MgCu4Sn-type GdMgNi4; r²SCAN; B0 131 GPa
Hf3Ru3SnAs2 (20-21) [P-62m]; r²SCAN; work function Φ 4.22 eV
HgCd5O6 [C2/m]; HSE (remark: or more); minimum vertical separation between the two lowest conduction bands near the CBM (HSE06) 3 eV; smallest HSE06 direct gap between the first and second conduction bands near the band edge (up to 5 eV) 5.00 eV
Ba2BeP2 [Ibam]; HSE; ΔHf -1.02 eV per atom
PbMg15Zn16S32 [I-4m2]; r²SCANh; ΔHf -1.29 eV per atom
CaSn2O3 [Pnma]; r²SCAN; total magnetic moment per atom 0.00 μB/atom
Heusler ScAu2In (211); r²SCAN+rVV10; surface energy σ 1.39 J/m^2
K2HgO2 [I4/mmm]; DD-r²SCANH with spin-orbit coupling; calculated Eg 4.91 eV